Computed values

1. amorphous SiO2 with 4.1 OH per nm², reaction O-H* + Ru(tmm)(CO)3 → O-Ru(CO)3(tmm·H)* (Ru(tmm)(CO)3 = tricarbonyl(trimethylenemethane)ruthenium) at a full inhibitor layer of benzotriazole (bound by benzotriazole + OH* → C6H4N3* + H2O; 2.1 per nm²), 1.45 nm² cell, gas at 10 Pa: transition-state theory on r²SCAN+rVV10 (remark: not checked against measurements; one patch of a glass that a learned potential made; the slab has a lower form; with estimated vibrations) log₁₀ of the Arrhenius prefactor for the surface reaction starting from the adsorbed state, in s⁻¹, at 250 °C 11.9, log k (base 10, k in s⁻¹) for the surface reaction from the adsorbed state at 250 °C -1.3